Formula	Space group	Case	Method	Remark	Result
tristrontium silicate	P4/ncc, #130	strontium-site calcium (6-fold site), 1 of 12 replaced	r2SCAN	-	substitution energy -0.18 eV
Sc4GeO8 (100)	C2/m, #12	5.0 Å thick	HSEsol	-	computed smallest direct gap 4.514 eV
diphosphorus triselenide	P2_1/c, #14	-	rev-vdW-DF2	doubtful: it relaxed to a cell whose proportions differ from the given one's by over 8%	formation energy -0.03 eV/atom
intermetallic NbPd	-	(101) film, thickness ≈ 9 Å, indexed as {111} in the underlying cubic cell, Ta substituted for the outermost Nb	HSEsol	-	density of states within about 0.2 eV of the Fermi level 0.609 states/eV per atom
rhodium indium selenide Rh4InSe8	F-43m, #216	(001)-oriented surface, 15.8 Å thick	PBEsol	-	surface energy 0.39 J/m2
intermetallic Ti2Rh	I4/mmm, #139	titanium-site niobium, with 5.56% niobium	HSE06	-	density of states within about 0.4 eV of the Fermi level 0.344 states/eV per atom
thallium indium iodide Tl3In2I5	C2/m, #12	(100)-oriented surface, 14.0 Å thick	r2SCAN	doubtful: the cells may differ in a second way, such as a distortion that only some of them made, so their differences needn't come from the stated change	ionization energy 5.51 eV
NbWS3Se	-	neutral S-on-Se antisite in a sheet, 36-atom cell	rev-vdW-DF2	doubtful	work function 5.99 eV